First-principles data

Within r2SCAN, a (1 0 0)-oriented alpha-VIr surface (5.8 Å film) is found to have a surface formation energy of 3.29 J/m².